Computed values

a shorted capacitor of polar (Pca21) Hf0.5Zr0.5O2 (001) between Mo(110) electrodes, 8 cation planes thick, ordered alloy, bcc Mo strained to fit the film, abrupt single-domain model, polarization counted from cubic fluorite, with Mo in place of all the outermost cations and 1 O added for each outermost cation at its top interface, at the bottom electrode | PBEsol with a finer k-mesh on r2SCAN+rVV10 geometries (remark: the same calculation in r2SCAN+rVV10 missed its lab check; sensitive to spin; includes any change in the interface's bonding) | change in the electron barrier on polarization switching (pointing away from the electrode minus toward it) 0.21 eV